Simulation summary

Calculations on the reaction O-Mn(EtCp)* + NH3 → O-Mn(NH2)* + EtCpH (co-reactant's ligand exchange; following O-H* + Mn(EtCp)2 → O-Mn(EtCp)* + EtCpH; the grafted Mn is bonded to one O and one OH of the surface) on α-cristobalite SiO2(101) with single silanols (one OH per surface Si) at 4.9 per nm² (1.63 nm² surface cell) with transition-state theory on rev-vdW-DF2//r2SCAN+rVV10 (remark: r2SCAN+rVV10 missed its lab check on barriers; a lower path may exist) yield a log10(k/s⁻¹) from the adsorbed state at 300 °C of 2.1 and a log10(k/s⁻¹) from the adsorbed state at 400 °C of 3.6.